B20 NiSi (space group P213), (001) surface, 6.7 Å film
functional: LDA
D(E) averaged from about 0.2 eV below to about 0.2 eV above E_F: 0.361 states/eV per atom

Sn, slab cut parallel to the (111) plane, thickness of about 8 Å, with substitution of the outermost Sn by Sb
functional: PBEsol
D(E) averaged from about 0.2 eV below to about 0.2 eV above E_F: 0.647 states/eV per atom

Pt2Mo-type Ni2V (space group Immm), (010) facet, 3.5 Å thick layer
functional: LDA
D(E) averaged from about 0.2 eV below to about 0.2 eV above E_F: 2.195 states/eV per atom

InCu3O2 (space group R-3m), (0001) surface, 16.2 Å film
functional: r²SCAN
D(E) averaged from about 0.2 eV below to about 0.2 eV above E_F: 0.033 states/eV per atom

ThNi, (100) film, about 14 Å thick, with La for the outermost Th
functional: r²SCAN
D(E) averaged from about 0.2 eV below to about 0.2 eV above E_F: 1.025 states/eV per atom

hcp Pd, (10-10) facet, 9.6 Å thick layer
functional: PBE
D(E) averaged from about 0.2 eV below to about 0.2 eV above E_F: 1.777 states/eV per atom

C11b AlCr2 (space group I4/mmm)
functional: r²SCAN
D(E) averaged from about 0.2 eV below to about 0.2 eV above E_F: 0.771 states/eV per atom
average electron speed at the Fermi level: 3.059 10⁵ m/s

NiCu6, (001) film, about 8 Å thick ({311} on the underlying cubic axes)
functional: WC
D(E) averaged from about 0.2 eV below to about 0.2 eV above E_F: 0.436 states/eV per atom

tetragonal NiPd2RuGe2 (space group P-4m2), (001) facet, 6.5 Å thick layer
functional: PBE
D(E) averaged from about 0.2 eV below to about 0.2 eV above E_F: 1.188 states/eV per atom

tetragonal SnAl3 (space group I4/mmm), (100) facet, 4.3 Å thick layer
functional: PBEsol
D(E) averaged from about 0.2 eV below to about 0.2 eV above E_F: 0.431 states/eV per atom

tetragonal Ni2KSe2 (space group I4/mmm), (100) facet, 5.8 Å thick layer
functional: PBEsol
D(E) averaged from about 0.2 eV below to about 0.2 eV above E_F: 1.177 states/eV per atom

tetragonal RuO2 (space group P42/mnm), (100) facet, 11.2 Å thick layer
functional: PBE
D(E) averaged from about 0.2 eV below to about 0.2 eV above E_F: 0.582 states/eV per atom

NbSiC2 (space group P63mc), (11-20) surface, 8.0 Å film
functional: r²SCAN
D(E) averaged from about 0.2 eV below to about 0.2 eV above E_F: 0.336 states/eV per atom

monoclinic TiSiGe (space group P2/c), (001) facet, 6.3 Å thick layer
functional: PBEsol
D(E) averaged from about 0.2 eV below to about 0.2 eV above E_F: 0.483 states/eV per atom

Mo, (001) facet, 7.8 Å thick layer
functional: PBE
D(E) averaged from about 0.2 eV below to about 0.2 eV above E_F: 1.383 states/eV per atom

hexagonal Hf (space group P6/mmm), (0001) facet, 7.1 Å thick layer
functional: PBE
D(E) averaged from about 0.2 eV below to about 0.2 eV above E_F: 0.924 states/eV per atom

orthorhombic MoWTe4 (space group Pmn21), nanosheet, layer count 1
functional: LDA
D(E) averaged from about 0.2 eV below to about 0.2 eV above E_F: 0.197 states/eV per atom

monoclinic YCI (space group C2/m)
functional: r²SCAN+rVV10
D(E) averaged from about 0.2 eV below to about 0.2 eV above E_F: 0.292 states/eV per atom

monoclinic CoMo2S4 (space group C2/m), (110) facet, 9.2 Å thick layer
functional: r²SCAN
D(E) averaged from about 0.2 eV below to about 0.2 eV above E_F: 0.591 states/eV per atom

ThB12 (space group Fm-3m), (001) surface, 7.6 Å film
functional: r²SCAN
remark: doubtful: the average over energy may be far from the value at the Fermi level itself, and can even change the other way
D(E) averaged from about 0.2 eV below to about 0.2 eV above E_F: 0.379 states/eV per atom

dhcp Al (space group P63/mmc), (0001) facet, 7.1 Å thick layer
functional: LDA
D(E) averaged from about 0.2 eV below to about 0.2 eV above E_F: 0.391 states/eV per atom

orthorhombic SnGe (space group Fmmm)
functional: PBEsol
D(E) averaged from about 0.2 eV below to about 0.2 eV above E_F: 0.383 states/eV per atom
average electron speed at the Fermi level: 9.089 10⁵ m/s

TaW2 (space group Fmmm), (100) surface, 4.8 Å film
functional: PBE
remark: doubtful: the cells may differ in a second way, such as a distortion that only some of them made, so their differences needn't come from the stated change
D(E) averaged from about 0.2 eV below to about 0.2 eV above E_F: 1.405 states/eV per atom

tetragonal Al4CuPt (space group P4/mmm)
functional: LDA
D(E) averaged from about 0.2 eV below to about 0.2 eV above E_F: 0.343 states/eV per atom